Simulation summary

formula, case, method, remark, initial-state energy referenced to the neutral site and a free hydrogen atom [eV], ETS vs. neutral site + free H atom [eV], product-state energy relative to the neutral site and a H atom in vacuum [eV]
vacant O site near the interface of SiO2 on both polar faces of Al0.25Ga0.75N, "3.0 Å into the amorphous SiO2 from interface 1, the metal face, (0001), of Al0.25Ga0.75N against SiO2, total charge 0, reaction: Si-Si + a free H atom → Si• + H-Si, or a bridge of H", LC-ωPBE, one path at one site in one model; not checked against measurements, 0.06, 0.29, -0.51